Crystal	Space group	Functional	Theoretical band gap [eV]
SrCa2MoO6	P-1	DFT-HSE06	3.9
Pb4Cu3OsO12	R3	DFT-r2SCAN	0.0
Ca2RuH4	I4/mmm	r2SCANh	0.5
BaHgTe2	I4/mcm	DFT-HSE06	1.1
Fr2IBr5	Cm	r2SCAN+rVV10	2.2
Sr2LuSbO6	P21/c	G0W0 with spin-orbit coupling	6.0
scheelite-type lutetium arsenate	-	an optimally tuned hybrid with spin-orbit coupling	7.0
InTaCl6	C2/c	r2SCAN+rVV10	2.4